Q: What does r²SCAN give for a (100) film of HfZrZn4 (about 8 Å thick ({11-20} on the underlying hexagonal axes))?
A: The E_vac − EF is 4.53 eV.